{"compound": "MnNb intermetallic", "space_group": "Pm-3m", "method": "PET-OMAD-S (machine-learned potential)", "G_H [GPa]": 73.06, "modulus of elasticity (Hill average) [GPa]": 197.0, "elastic constant C11 [GPa]": 378.1, "elastic constant C12 [GPa]": 135.4, "elastic constant C44 [GPa]": 51.35, "Poisson's ratio (Hill)": 0.348}
{"compound": "zinc mercury oxide Zn5HgO6", "space_group": "C2/m", "method": "HSE", "remark": "doubtful: the cell is unstable against strain in DFT", "G_H [GPa]": 26.94, "modulus of elasticity (Hill average) [GPa]": 76.80, "Poisson's ratio (Hill)": 0.425, "longitudinal sound speed in the polycrystalline material [km/s]": 5.037, "transverse acoustic velocity v_T in polycrystalline form [km/s]": 1.816, "Debye temperature Θ_D from the average sound velocity [K]": 279.9}
{"compound": "Cd3ZnS3Te", "space_group": "P3m1", "method": "Stillinger-Weber (force field)", "G_H [GPa]": 33.13, "modulus of elasticity (Hill average) [GPa]": 85.79, "elastic constant C11 [GPa]": 121.4, "elastic constant C12 [GPa]": 49.56, "elastic constant C13 [GPa]": 43.12, "elastic constant C33 [GPa]": 113.8}
{"compound": "BaAuCd3 intermetallic", "space_group": "I4mm", "method": "PET-OMat-S (machine-learned potential)", "G_H [GPa]": 13.82, "modulus of elasticity (Hill average) [GPa]": 37.43, "elastic constant C11 [GPa]": 55.72, "elastic constant C12 [GPa]": 32.91, "elastic constant C13 [GPa]": 36.45, "elastic constant C33 [GPa]": 65.25}